{"compound": "BrClCsHgI", "space_group": "#11", "method": "DFT (PBEsol)", "orientationally averaged electronic relative permittivity ε_r,∞": 3.536, "mean long-wavelength refractive index": 1.880}
{"compound": "CoPSe", "space_group": "P213", "method": "DFT (PBEsol)", "remark": "doubtful", "orientationally averaged electronic relative permittivity ε_r,∞": 23.84, "mean long-wavelength refractive index": 4.882}
{"compound": "AgO5SSc", "space_group": "#15", "method": "r2SCAN+D3(BJ)-ATM", "orientationally averaged electronic relative permittivity ε_r,∞": 3.427, "mean long-wavelength refractive index": 1.851}
{"compound": "FLi2O2Rh", "space_group": "#164", "method": "DFT-LDA", "orientationally averaged electronic relative permittivity ε_r,∞": 5.345, "mean long-wavelength refractive index": 2.312, "Δn (n_e − n_o)": -0.777}
{"compound": "ordered MgTe0.75S0.25", "space_group": "#8", "method": "DFT (PBEsol)", "orientationally averaged electronic relative permittivity ε_r,∞": 5.400, "mean long-wavelength refractive index": 2.324}
{"compound": "bismuth trifluoride (BiF3)", "space_group": "#63", "method": "DFT (PBEsol)", "orientationally averaged electronic relative permittivity ε_r,∞": 3.693, "mean long-wavelength refractive index": 1.922, "experiment": "BiF3 (cubic, Fm-3m): refractive index = 1.74 (at 589 nm)"}
{"compound": "sodium tetrafluoroaurate (NaAuF4)", "space_group": "#12", "method": "r2SCAN meta-GGA", "orientationally averaged electronic relative permittivity ε_r,∞": 2.311, "mean long-wavelength refractive index": 1.520}
{"compound": "AlAsNa3P", "space_group": "#12", "method": "DFT (PBEsol)", "remark": "doubtful", "orientationally averaged electronic relative permittivity ε_r,∞": 7.189, "mean long-wavelength refractive index": 2.681}
{"compound": "Li2Ga2Se3S", "space_group": "C2", "method": "r2SCAN meta-GGA", "orientationally averaged electronic relative permittivity ε_r,∞": 5.154, "mean long-wavelength refractive index": 2.270}
{"compound": "Fr2I6KSc", "space_group": "#225", "method": "r2SCAN meta-GGA", "orientationally averaged electronic relative permittivity ε_r,∞": 3.345, "mean long-wavelength refractive index": 1.829, "Δn (n_e − n_o)": 0.000}
{"compound": "Ba2Sr2SSe3", "space_group": "Pmmm", "method": "r2SCAN+D3(BJ)-ATM", "orientationally averaged electronic relative permittivity ε_r,∞": 4.666, "mean long-wavelength refractive index": 2.160}
{"compound": "KNaMgSiS4", "space_group": "I222", "method": "r2SCAN meta-GGA", "orientationally averaged electronic relative permittivity ε_r,∞": 3.956, "mean long-wavelength refractive index": 1.989}